rev-vdW-DF2 run on Ga3Al3N4Sb2 in P3m1, under 2 GPa pressure finished: volumetric strain = -3.028 %
r2SCAN+D3(BJ) run on Ti2Sn2S5Se3 in Pm, under uniaxial strain of -2.4% in the [100] direction finished: total energy per atom referenced to zero strain = 3.999 meV atom⁻¹, applied uniaxial stress (σ > 0 for tension) = -2.418 GPa
PBEsol run on TiMoN2 in P6_3/mmc, (0001) plane strained biaxially by -2% finished: unit-cell parameter a = 2.777 angstrom, unit-cell edge length c = 11.18 angstrom, mass density = 7.644 g/cc, ⟨dNN⟩ = 2.117 angstrom, min. Ti–1NN distance = 2.106 angstrom, maximum distance from Ti to its first-shell neighbors = 2.106 angstrom
rSCAN run on InGa2AlP4 in Pm finished: cell volume per atom = 21.7 Å³/atom
PET-MAD-S 1.6 (machine-learned potential) run on Pt3Cu2Hg3 in P4mm, +1% biaxial strain in the (001) plane finished: total energy per atom referenced to zero strain = 1.007 meV atom⁻¹, mean biaxial stress (tension positive) = 0.929 GPa
GFN1-xTB (tight binding) run on ordered Sn0.0625Ge0.9375 in P3m1 finished: cell volume per atom = 24.8 Å³/atom
optB86b-vdW run on ThPt2Si2 in P4/nmm finished: electronic density of states near the Fermi level (within about 0.2 eV) = 0.332 states/eV per atom
PBE run on HfWO5 in Pmn2_1 finished: ΔHf = -2.65 eV per atom